{"compound": "NbW3CN3", "space_group": "Cm", "method": "DFT (PBEsol)", "N(E) within ~0.2 eV of EF [states/eV per atom]": 0.500}
{"compound": "BiNb2SbS4", "space_group": "P-3m1", "method": "r2SCAN meta-GGA", "N(E) within ~0.2 eV of EF [states/eV per atom]": 0.197}
{"compound": "GaInN2", "space_group": "P4/mmm", "method": "LAK", "remark": "doubtful: the average over energy may be far from the value at the Fermi level itself, and can even change the other way", "N(E) within ~0.2 eV of EF [states/eV per atom]": 0.047}
{"compound": "NiWMo2", "space_group": "Cmm2", "system": "uniaxial strain ∥ [100]: +0.8%", "method": "DFT (PBE)", "N(E) within ~0.2 eV of EF [states/eV per atom]": 0.787, "Fermi-surface average of vF [10⁵ m/s]": 4.604, "strain-induced change in total energy [meV/atom]": 0.595, "uniaxial stress (+ tensile, − compressive) [GPa]": 1.564}
{"compound": "IrCoAl2", "space_group": "P4/mmm", "method": "DFT (PBE)", "N(E) within ~0.2 eV of EF [states/eV per atom]": 0.288, "Fermi-surface average of vF [10⁵ m/s]": 4.366, "spin polarisation in the vicinity of the Fermi level [%]": 25.17, "maximum local spin moment [μ_B]": 0.330}
{"compound": "ZrTe2", "space_group": "P-3m1", "method": "PBE+D3(BJ)", "N(E) within ~0.2 eV of EF [states/eV per atom]": 0.338, "Fermi-surface average of vF [10⁵ m/s]": 5.354, "polarization-averaged intraband plasma energy [eV]": 3.119, "Drude ħω_p (ab-plane component) [eV]": 3.511, "free-carrier plasma energy in the c direction [eV]": 2.130, "direction-averaged resistivity scaling figure of merit (ρ0λ) [10⁻¹⁶ Ω m²]": 28.66}
{"compound": "Cu (copper)", "space_group": "Fm-3m", "method": "DFT (PBEsol)", "N(E) within ~0.2 eV of EF [states/eV per atom]": 0.298, "Fermi-surface average of vF [10⁵ m/s]": 10.87}
{"compound": "rock-salt titanium nitride", "space_group": "Fm-3m", "system": "(001) in-plane biaxial strain of +2%, no out-of-plane cell relaxation", "method": "DFT (PBE)", "N(E) within ~0.2 eV of EF [states/eV per atom]": 0.431, "Fermi-surface average of vF [10⁵ m/s]": 6.934}
{"compound": "RuNi2Ge", "space_group": "Fm-3m", "method": "LAK", "N(E) within ~0.2 eV of EF [states/eV per atom]": 1.044, "Fermi-surface average of vF [10⁵ m/s]": 1.933}
{"compound": "ZrTe", "space_group": "P-6m2", "method": "r2SCAN+SOC", "remark": "doubtful", "N(E) within ~0.2 eV of EF [states/eV per atom]": 0.140}
{"compound": "VNbC", "space_group": "P3m1", "method": "AM05", "N(E) within ~0.2 eV of EF [states/eV per atom]": 0.586, "Fermi-surface average of vF [10⁵ m/s]": 2.384}
{"compound": "HfTiGe2", "space_group": "Cmmm", "method": "vdW-DF-C09", "N(E) within ~0.2 eV of EF [states/eV per atom]": 0.464}
{"compound": "Ag3Mg5", "space_group": "Amm2", "method": "DFT (PBE)", "remark": "doubtful", "N(E) within ~0.2 eV of EF [states/eV per atom]": 0.277}
{"compound": "L11 NiCu", "method": "r2SCAN meta-GGA", "remark": "doubtful", "N(E) within ~0.2 eV of EF [states/eV per atom]": 0.787}
{"compound": "GeSb2Te4 (GST124)", "space_group": "R-3m", "system": "(0001) in-plane biaxial strain of +1%, no out-of-plane cell relaxation", "method": "DFT (PBEsol)", "remark": "doubtful", "N(E) within ~0.2 eV of EF [states/eV per atom]": 0.328}
{"compound": "In4GaN3As2", "space_group": "R3m", "system": "P = 10 GPa", "method": "DFT (PBE)", "remark": "doubtful: the cell's symmetry or starting geometry may have kept it from a lower structure", "N(E) within ~0.2 eV of EF [states/eV per atom]": 0.202}
{"compound": "Ge2SiC", "space_group": "Cm", "method": "r2SCAN+rVV10", "remark": "doubtful: the k-mesh, or the interpolation on it, may be too coarse", "N(E) within ~0.2 eV of EF [states/eV per atom]": 0.334}
{"compound": "GaAlNP", "space_group": "Pmm2", "system": "(001) in-plane biaxial strain of -2%", "method": "AM05", "remark": "doubtful", "N(E) within ~0.2 eV of EF [states/eV per atom]": 0.077}
{"compound": "TaVS5", "space_group": "I4mm", "method": "DFT (PBE)", "N(E) within ~0.2 eV of EF [states/eV per atom]": 0.601}
{"compound": "AlB2-type holmium diboride", "system": "(0001) in-plane biaxial strain of +2%", "method": "r2SCAN meta-GGA", "remark": "doubtful", "N(E) within ~0.2 eV of EF [states/eV per atom]": 0.302, "spin polarisation in the vicinity of the Fermi level [%]": -7.38}
{"compound": "Fe2AsCl", "system": "sheet, -0.8% uniaxial strain along a shortest lattice vector", "method": "DFT (PBE)", "N(E) within ~0.2 eV of EF [states/eV per atom]": 0.459, "spin polarisation in the vicinity of the Fermi level [%]": 34.51, "maximum local spin moment [μ_B]": 2.316}
{"compound": "TaNbC2", "space_group": "P-6m2", "method": "WC", "N(E) within ~0.2 eV of EF [states/eV per atom]": 0.810, "Fermi-surface average of vF [10⁵ m/s]": 3.406}
{"compound": "Hf2Ti3CN4", "space_group": "R-3m", "method": "rSCAN", "N(E) within ~0.2 eV of EF [states/eV per atom]": 0.365}
{"compound": "PbGe2SnTe5", "space_group": "P3m1", "method": "r2SCAN+rVV10", "N(E) within ~0.2 eV of EF [states/eV per atom]": 0.389}